Simulation summary

Within transition-state theory on optB88-vdW//r2SCAN+rVV10, the reaction [C4H9O3P]H* + Ru(EtCp)(dmpd) → [C4H9O3P]Ru(EtCp)* + Hdmpd (Ru(EtCp)(dmpd) = (2,4-dimethylpentadienyl)(ethylcyclopentadienyl)ruthenium) at a full inhibitor layer of butylphosphonic acid (bound by BuPO3H2 + OH* → PC4H10O3* + H2O; 0.7 per nm²) on methyl-terminated amorphous SiO₂ with residual OH (2.8 Si-CH₃ and 1.4 OH per nm²), a model of SiOCH (supercell area 1.45 nm², p_gas = 10 Pa) (remark: not checked against measurements; from a constrained structure, not a true saddle; one patch of a glass that a learned potential made; the slab may have a lower form; the top may be a constrained point on the way into the layer; with estimated vibrations) is found to have a log10 of the rate constant of the reaction from the adsorbed state in s⁻¹ (250 °C) of -1.7, a log10 of the reverse rate constant in s⁻¹ (250 °C) of 3.8 and a log10 of the reaction probability per collision (250 °C) of -10.9. The reaction [C6H5N]H* + LaCp3 → [C6H5N]La(C5H5)2* + CpH (LaCp3 = tris(cyclopentadienyl)lanthanum) at a full inhibitor layer of aniline (bound by aniline → C6H6N* + ½ H2; 2.7 per nm²) on clean (110) surface of tungsten (supercell area 1.48 nm², p_gas = 10 Pa) was studied in transition-state theory on optB88-vdW//r2SCAN+rVV10 (remark: not checked against measurements; with estimated vibrations), where its log10 of the rate constant of the reaction from the adsorbed state in s⁻¹ (250 °C) equals -2.3. The reaction [C6H4FN]H* + Ru(EtCp)2 → [C6H4FN]Ru(EtCp)* + EtCpH (Ru(EtCp)2 = bis(ethylcyclopentadienyl)ruthenium) at a full inhibitor layer of FC6H4NH2 (bound by FC6H4NH2 → C6H5NF* + ½ H2; 2.5 per nm²) on clean (0001) surface of ruthenium (supercell area 1.57 nm², p_gas = 10 Pa) was studied in transition-state theory on optB88-vdW//r2SCAN+rVV10 (remark: not checked against measurements; with estimated vibrations), where its log10 of the rate constant of the reaction from the adsorbed state in s⁻¹ (250 °C) equals -8.3. The reaction [C6H5N]H* + Ru(EtCp)2 → [C6H5N]Ru(EtCp)* + EtCpH (Ru(EtCp)2 = bis(ethylcyclopentadienyl)ruthenium) at a full inhibitor layer of aniline (bound by aniline + OH* → C6H6N* + H2O; 3.8 per nm²), less one molecule per cell, on non-crystalline RuO₂ skin on Ru(0001) carrying 3.8 OH groups per nm² (native oxide of ruthenium, modelled) (supercell area 1.57 nm², p_gas = 10 Pa) was studied in transition-state theory on rev-vdW-DF2//r2SCAN+rVV10 (remark: not checked against measurements; its electronic state is in doubt; one patch of a glass that a learned potential made; with estimated vibrations), where its log10 of the rate constant of the reaction from the adsorbed state in s⁻¹ (250 °C) equals -17.8. Within transition-state theory on rev-vdW-DF2//r2SCAN+rVV10, the reaction [C8H17O3P]H* + Hf(NMe2)4 → [C8H17O3P]Hf(NMe2)3* + HNMe2 (Hf(NMe2)4 = tetrakis(dimethylamido)hafnium) at a full inhibitor layer of octylphosphonic acid (bound by OctPO3H2 → PC8H18O3* + ½ H2; 5.4 per nm²) on bare Cu(111) (1.48 nm² cell, gas at 10 Pa) (remark: not checked against measurements; from a constrained structure, not a true saddle; with estimated vibrations) is found to have a log10 of the rate constant of the reaction from the adsorbed state in s⁻¹ (250 °C) of -84.0. Within transition-state theory on rev-vdW-DF2//r2SCAN+rVV10, the reaction HfCp2Cl2 → Hf(C5H5)Cl2* + C5H5* (HfCp2Cl2 = dichlorobis(cyclopentadienyl)hafnium) on bare cubic TaN(100), distorted (1.54 nm² cell, gas at 10 Pa) (remark: this method missed its lab check on sticking probabilities; a higher saddle may lie on the way; a structure isn't fully relaxed; its electronic state is in doubt; the ideal slab's distortion is peculiar to this cell; the saddle covers only part of the step; with estimated vibrations) is found to have a log10 of the rate constant of the reaction from the adsorbed state in s⁻¹ (250 °C) of 8.7. Within transition-state theory on HSE06-D3(BJ)//r2SCAN+rVV10, the reaction O-H* + Si2H6 → O-SiH3* + SiH4 on a-HfO₂ (6.7 OH/nm²) (supercell area 1.19 nm², p_gas = 10 Pa) (remark: r2SCAN+rVV10 missed its lab check on sticking probabilities; one patch of a glass that a learned potential made; with estimated vibrations) is found to have a log10 of the rate constant of the reaction from the adsorbed state in s⁻¹ (250 °C) of 2.0. The reaction Ru(cymene)(chd·H)* + H2 → RuH(cymene)(chd·H)* + H* (with that H on an atom that held the fragment) on β-Si3N4(0001) with 6.0 OH and 6.0 NH per nm², carrying the product of O-H* + Ru(cymene)(chd) → O-Ru(cymene)(chd·H)* (supercell area 1.50 nm², p_gas = 10 Pa) was studied in transition-state theory on rev-vdW-DF2//r2SCAN+rVV10 (remark: not checked against measurements; a lower path may exist; the slab has a lower form; with estimated vibrations), where its log10 of the rate constant of the reaction from the adsorbed state in s⁻¹ (250 °C) equals 2.8. Within transition-state theory on rev-vdW-DF2//r2SCAN+rVV10, the reaction Hf(NMe2)4 → Hf(NMe2)3* + NMe2* (Hf(NMe2)4 = tetrakis(dimethylamido)hafnium) at a full inhibitor layer of butylphosphonic acid (bound by BuPO3H2 → PC4H10O3* + ½ H2; 4.8 per nm²) on bare Pt(111) (1.67 nm² cell, gas at 10 Pa) (remark: not checked against measurements; a surface atom is drawn up, over an unknown barrier; from a constrained structure, not a true saddle; the inhibitors move aside, over an unknown barrier; with estimated vibrations) is found to have a log10 of the rate constant of the reaction from the adsorbed state in s⁻¹ (250 °C) of -24.5. Within transition-state theory on rev-vdW-DF2//r2SCAN+rVV10, the reaction MoCl5 → MoCl4* + Cl* at a full inhibitor layer of pinacolborane (bound by HBpin → BC6H12O2* + ½ H2; 2.6 per nm²) on clean (110) surface of molybdenum (supercell area 1.54 nm², p_gas = 10 Pa) (remark: not checked against measurements; each molecule is taken to wait as the bound ion; from a constrained structure, not a true saddle; the adsorbed precursor is ionized, so this holds only at about one per cell; the top may be a constrained point on the way into the layer; with estimated vibrations) is found to have a log10 of the rate constant of the reaction from the adsorbed state in s⁻¹ (400 °C) of -1.4. The reaction O-[C4H12NSi]* + MoO2(acac)2 → O-MoO(acac)2(O[C4H12NSi])* (MoO2(acac)2 = bis(acetylacetonato)dioxomolybdenum) at a full inhibitor layer of bis(dimethylamino)dimethylsilane (bound by SiMe2(NMe2)2 + H* → SiC4H12N* + C2H7N; 1.8 per nm²) on amorphous Al2O3 with 7.2 OH per nm² (1.11 nm² cell, gas at 10 Pa) was studied in transition-state theory on optB88-vdW//r2SCAN+rVV10 (remark: not checked against measurements; crowded by its periodic images; one patch of a glass that a learned potential made; the slab has a lower form; with estimated vibrations), where its log10 of the rate constant of the reaction from the adsorbed state in s⁻¹ (250 °C) equals -14.1. Within transition-state theory on optB88-vdW//r2SCAN+rVV10, the reaction [C6H5N]H* + CoCp(CO)2 → [C6H5N]Co(CO)2* + CpH (CoCp(CO)2 = dicarbonyl(cyclopentadienyl)cobalt) at a full inhibitor layer of aniline (bound by aniline → C6H6N* + ½ H2; 2.0 per nm²), less one molecule per cell, on clean (0001) surface of cobalt (supercell area 1.47 nm², p_gas = 10 Pa) (remark: not checked against measurements; other bonds change too; with estimated vibrations) is found to have a log10 of the rate constant of the reaction from the adsorbed state in s⁻¹ (250 °C) of 1.8.